Q: What does HSE06 ΔSCF on r²SCAN geometries give for an In atom (with a share of the trapped electrons; neighbours O at 2.08, 2.12, 2.17, 2.26 and 2.28 Å; nearest metal In at 2.71 Å; 2.68 Å from the defect) at interstitial H (charge -1; as a hydroxyl; nearest metals In at 2.4 Å, Ga at 2.6 Å, In at 2.6 Å, In at 2.7 Å and In at 2.8 Å) in amorphous In-Ga oxide (In:Ga = 3:1) (remark: not checked against measurements; a learned potential made the glass; it may ionize in a larger cell; metals trap two of the electrons, and in HSE06 such forms are almost never as stable as charge +1; without the cell's charged background, about 0.2 eV higher per unit of positive charge)?
A: The core-level In 3d binding-energy shift (relative to its element's mean in the defect-free film) is -0.84 eV.

Task: estimate the r²SCAN ΔSCF result for an In atom (with a share of the trapped electrons; neighbours O at 2.17, 2.22, 2.22, 2.25 and 2.64 Å; nearest metal In at 2.83 Å; 5.46 Å from the defect) at interstitial H (charge -1; as a hydroxyl; nearest metals Zn at 2.4 Å, In at 2.6 Å, In at 2.7 Å, Zn at 2.8 Å and In at 2.9 Å) in non-crystalline In-Zn oxide of metal composition In:Zn = 2:1 (remark: not checked against measurements; a learned potential made the glass; it may ionize in a larger cell; metals trap two of the electrons, and in HSE06 such forms are almost never as stable as charge +1; includes a lasting rearrangement of the glass; without the cell's charged background, about 0.2 eV higher per unit of positive charge).
Answer: core-level In 3d binding-energy shift (relative to its element's mean in the defect-free film) -0.45 eV

Q: What does LAK ΔSCF on r²SCAN geometries give for an In atom (with a share of the trapped electrons; neighbours O at 2.11, 2.12, 2.24 and 2.24 Å; nearest metal Ga at 2.64 Å; 1.62 Å from the defect) at an O vacancy (charge 0; the missing O was bonded to 2 In and 1 Ga; nearest metals In at 1.6 Å, Ga at 1.8 Å, In at 2.7 Å, Ga at 3.0 Å and Ga at 3.3 Å) in non-crystalline In-Ga oxide of metal composition In:Ga = 1:2 (remark: not checked against measurements; a learned potential made the glass)?
A: The core-level In 3d binding-energy shift (relative to its element's mean in the defect-free film) is -0.41 eV.